Calculated properties

Calculations on stannite SnMnCu2S4 with r2SCAN yield an rms displacement of Cu along c at 298 K of 0.136 angstrom, a root mean square atomic displacement (Cu, ⊥ c, 298 K) of 0.129 angstrom, an rms displacement of Mn along c at 298 K of 0.118 angstrom, a root mean square atomic displacement (Mn, ⊥ c, 298 K) of 0.109 angstrom, an rms displacement of Sn along c at 298 K of 0.094 angstrom and a root mean square atomic displacement (Sn, ⊥ c, 298 K) of 0.096 angstrom.
With r2SCAN+U, we obtain for Cr2AlGaO6 [R3] an rms displacement of O along c at 298 K of 0.064 angstrom and a root mean square atomic displacement (O, ⊥ c, 298 K) of 0.060 angstrom.
Calculations on RuPtCoO6 [P-31c] with r2SCAN+U yield an rms displacement of Co along c at 298 K of 0.078 angstrom, a root mean square atomic displacement (Co, ⊥ c, 298 K) of 0.067 angstrom, an rms displacement of Pt along c at 298 K of 0.062 angstrom, a root mean square atomic displacement (Pt, ⊥ c, 298 K) of 0.055 angstrom, an rms displacement of Ru along c at 298 K of 0.065 angstrom and a root mean square atomic displacement (Ru, ⊥ c, 298 K) of 0.060 angstrom.
Calculations on ordered In1.5Ga0.5O3 [R-3] with r2SCAN yield an rms displacement of In along c at 298 K of 0.065 angstrom, a root mean square atomic displacement (In, ⊥ c, 298 K) of 0.062 angstrom, an rms displacement of Ga along c at 298 K of 0.065 angstrom, a root mean square atomic displacement (Ga, ⊥ c, 298 K) of 0.062 angstrom, an rms displacement of O along c at 298 K of 0.075 angstrom and a root mean square atomic displacement (O, ⊥ c, 298 K) of 0.072 angstrom.
With r2SCAN+rVV10, we obtain for Sr3GaP3 [Cmce] a √⟨u_a²⟩ of P at 298 K of 0.095 angstrom, an RMS atomic displacement (P, b axis, 298 K) of 0.101 angstrom and an rms displacement of P along c at 298 K of 0.095 angstrom.
Calculations on Zn(OH)F [Pnma] with r2SCAN yield a √⟨u_a²⟩ of Zn at 298 K of 0.085 angstrom, an RMS atomic displacement (Zn, b axis, 298 K) of 0.083 angstrom, an rms displacement of Zn along c at 298 K of 0.105 angstrom, a √⟨u_a²⟩ of O at 298 K of 0.094 angstrom, an RMS atomic displacement (O, b axis, 298 K) of 0.092 angstrom and an rms displacement of O along c at 298 K of 0.094 angstrom.
Calculations on GaRbSbH [P3m1] with r2SCAN+rVV10 yield an rms displacement of Rb along c at 298 K of 0.160 angstrom, a root mean square atomic displacement (Rb, ⊥ c, 298 K) of 0.150 angstrom, an rms displacement of Ga along c at 298 K of 0.132 angstrom, a root mean square atomic displacement (Ga, ⊥ c, 298 K) of 0.112 angstrom, an rms displacement of Sb along c at 298 K of 0.136 angstrom and a root mean square atomic displacement (Sb, ⊥ c, 298 K) of 0.105 angstrom.
Calculations on MnF4 [P21/c] with r2SCAN+U+rVV10 yield a √⟨u_a²⟩ of Mn at 298 K of 0.113 angstrom, an RMS atomic displacement (Mn, b axis, 298 K) of 0.096 angstrom, an rms displacement of Mn along c at 298 K of 0.085 angstrom, a √⟨u_a²⟩ of F at 298 K of 0.139 angstrom, an RMS atomic displacement (F, b axis, 298 K) of 0.126 angstrom and an rms displacement of F along c at 298 K of 0.118 angstrom.
Calculations on Lu2BaO4 [Pnma] with r2SCAN yield a √⟨u_a²⟩ of Ba at 298 K of 0.073 angstrom, an RMS atomic displacement (Ba, b axis, 298 K) of 0.072 angstrom, an rms displacement of Ba along c at 298 K of 0.082 angstrom, a √⟨u_a²⟩ of Lu at 298 K of 0.065 angstrom, an RMS atomic displacement (Lu, b axis, 298 K) of 0.061 angstrom and an rms displacement of Lu along c at 298 K of 0.064 angstrom.
With r2SCAN, we obtain for Ag2BaO2 [I4_1/amd] an rms displacement of Ag along c at 298 K of 0.138 angstrom, a root mean square atomic displacement (Ag, ⊥ c, 298 K) of 0.126 angstrom, an rms displacement of Ba along c at 298 K of 0.091 angstrom, a root mean square atomic displacement (Ba, ⊥ c, 298 K) of 0.118 angstrom, an rms displacement of O along c at 298 K of 0.100 angstrom and a root mean square atomic displacement (O, ⊥ c, 298 K) of 0.151 angstrom.
Calculations on PbK2O3 [Cmc2_1] with r2SCAN yield a √⟨u_a²⟩ of K at 298 K of 0.128 angstrom, an RMS atomic displacement (K, b axis, 298 K) of 0.139 angstrom, an rms displacement of K along c at 298 K of 0.139 angstrom, a √⟨u_a²⟩ of Pb at 298 K of 0.106 angstrom, an RMS atomic displacement (Pb, b axis, 298 K) of 0.106 angstrom and an rms displacement of Pb along c at 298 K of 0.080 angstrom.
With r2SCAN, we obtain for AgYBaO3 [P2_1/m] a √⟨u_a²⟩ of Y at 298 K of 0.091 angstrom, an RMS atomic displacement (Y, b axis, 298 K) of 0.079 angstrom, an rms displacement of Y along c at 298 K of 0.081 angstrom, a √⟨u_a²⟩ of O at 298 K of 0.111 angstrom, an RMS atomic displacement (O, b axis, 298 K) of 0.097 angstrom and an rms displacement of O along c at 298 K of 0.096 angstrom.